At the r2SCAN level, a (110)-oriented HfBiZn surface (space group P4/mmm) (film 4.6 angstroms in thickness) (remark: doubtful: it includes the strain energy of another functional's geometry) shows a surface energy per unit area of 0.60 J m-2.